First-principles data

compound	symmetry	case	functional	remark	result
Fe5B2	Cmmm	(111) surface	RPBE	-	ΔE_H (RPBE) -0.58 eV; RPBE adsorption energy of CH₃ 0.57 eV; RPBE adsorption energy of H relative to that of CH₃ -1.15 eV
AuBa (102)	Pnma, #62	slab: large	RPBE	relaxed again to a volume 8% larger than its try's	ΔE_H (RPBE) -0.409 eV
GaTa₃N (130)	Cmcm, #63	-	RPBE	-	ΔE_H (RPBE) -0.71 eV
Cu3Ti-type SnCu₃ (001)	-	-	RPBE	-	ΔE_H (RPBE) -0.102 eV; RPBE adsorption energy of CO -0.36 eV; RPBE adsorption energy of H relative to that of CO 0.25 eV
SnHgCu₂Te₃S (001)	Cm, #8	-	RPBE	relaxed again to a volume 9% larger than its try's	ΔE_H (RPBE) 0.52 eV
hexagonal Mn₅Si₃ (0001)	-	-	RPBE	-	ΔE_H (RPBE) -0.65 eV; ΔE_S (RPBE) -1.55 eV; ΔE_H* − ΔE_S* (RPBE) 0.89 eV
Pt5Sn2	P4/mmm	(112) surface	RPBE	-	ΔE_H (RPBE) -0.65 eV; RPBE adsorption energy of OH 0.41 eV; RPBE adsorption energy of H relative to that of OH -1.07 eV
MoTa₂	I4/mmm, #139	-	RPBE	-	ΔE_H (RPBE) -0.77 eV; RPBE adsorption energy of OH -1.349 eV; RPBE adsorption energy of H relative to that of OH 0.58 eV
Ti3InO	Pm-3m	(100) surface	RPBE	-	ΔE_H (RPBE) -0.42 eV
Ca2Pd6Sb	R-3m	(0001) surface, slab: large	RPBE	-	ΔE_H (RPBE) -0.598 eV; RPBE adsorption energy of CO -1.75 eV; RPBE adsorption energy of H relative to that of CO 1.15 eV
Y3Ge4	Cmcm	-	RPBE	-	ΔE_H (RPBE) -0.05 eV
Sn₂Cu₄Ca (100)	I4/mcm, #140	-	RPBE	-	ΔE_H (RPBE) 0.05 eV; RPBE adsorption energy of OH -0.78 eV; RPBE adsorption energy of H relative to that of OH 0.84 eV
InMg₄Li₃	R3̄m, #166	-	RPBE	-	ΔE_H (RPBE) -0.325 eV; RPBE adsorption energy of CO -0.28 eV; RPBE adsorption energy of H relative to that of CO -0.05 eV
PtCo₄ (121)	I4/m, #87	-	RPBE	-	ΔE_H (RPBE) -0.38 eV
Zn₃Ag₂ (111)	C2/m, #12	slab: large	RPBE	relaxed again to a volume 9% larger than its try's	ΔE_H (RPBE) 0.315 eV
Pd₅La₂Ge₂ (112)	P4/mmm, #123	slab: large	RPBE	-	ΔE_H (RPBE) -0.496 eV
YNiGa2	Cmcm	(010) surface, slab: large	RPBE	-	ΔE_H (RPBE) -0.28 eV; ΔE_N (RPBE) -0.60 eV; ΔE_H* − ΔE_N* (RPBE) 0.32 eV
Zr₃SiO (130)	Cmcm, #63	-	RPBE	-	ΔE_H (RPBE) -1.227 eV
Cu₇Ho₃Si₄	C2/m, #12	-	RPBE	-	ΔE_H (RPBE) -0.66 eV
ZrMoP	P-62m	(11-21) surface	RPBE	-	ΔE_H (RPBE) -1.06 eV; RPBE adsorption energy of OH -1.77 eV; RPBE adsorption energy of H relative to that of OH 0.71 eV
RhPt3	I4/mmm	(112) surface	RPBE	-	ΔE_H (RPBE) -0.35 eV; ΔE_S (RPBE) -1.663 eV; ΔE_H* − ΔE_S* (RPBE) 1.31 eV
Au₁₃Pd₃ (111)	Amm2, #38	slab: large	RPBE	-	ΔE_H (RPBE) -0.20 eV; RPBE adsorption energy of OOH 4.288 eV; RPBE adsorption energy of H relative to that of OOH -4.49 eV
Pr2Mn3Cu9As7	P-6	(21-31) surface	RPBE	-	ΔE_H (RPBE) -0.40 eV; ΔE_S (RPBE) -1.58 eV; ΔE_H* − ΔE_S* (RPBE) 1.18 eV
Pd₂CaSi₂	I4/mmm, #139	-	RPBE	-	ΔE_H (RPBE) -0.18 eV
Hf₃BN₂	Immm, #71	-	RPBE	-	ΔE_H (RPBE) -0.368 eV
Mn₃MoB₄ (012)	Pm, #6	-	RPBE	-	ΔE_H (RPBE) -0.464 eV; RPBE adsorption energy of CO -1.37 eV; RPBE adsorption energy of H relative to that of CO 0.90 eV
Co₄Fe₅ (110)	I4/mmm, #139	slab: large	RPBE	-	ΔE_H (RPBE) -0.45 eV; RPBE adsorption energy of CH₃ 0.67 eV; RPBE adsorption energy of H relative to that of CH₃ -1.11 eV
IrBaO₃ (010)	C2/c, #15	-	RPBE	-	ΔE_H (RPBE) -0.94 eV; RPBE adsorption energy of CH₃ 0.44 eV; RPBE adsorption energy of H relative to that of CH₃ -1.38 eV
SnCoSc (101)	Pnma, #62	-	RPBE	-	ΔE_H (RPBE) -0.80 eV; RPBE adsorption energy of NH₂ -0.98 eV; RPBE adsorption energy of H relative to that of NH₂ 0.19 eV
ordered HgSn₀.₅Si₀.₅As₂ (110)	I4̄, #82	-	RPBE	relaxed again to a volume 9% larger than its try's	ΔE_H (RPBE) -0.24 eV
Co3Si	P63/mmc	(0001) surface	RPBE	-	ΔE_H (RPBE) -0.50 eV
D024 ZrPd3	P63/mmc	(0001) surface	RPBE	-	ΔE_H (RPBE) -0.41 eV